Computed values

Task: estimate the DD-PBE0 on HSE06 geometries result for an iron atom occupying a titanium lattice site (Fe_Ti) in anatase titanium dioxide (#141) (charge 0, spin 2, about D2d symmetry, nucleus: Ti with 6 O at 1.89 to 2.01 Å, 3.78 Å from the atom with the most spin, mean of 4 alike) (remark: hardly checked against measurements for such a metal).
Answer: isotropic hyperfine parameter a for ⁴⁷Ti -0.43 MHz and A_dip(⁴⁷Ti) (A∥ = A_iso + 2A_dip) -0.18 MHz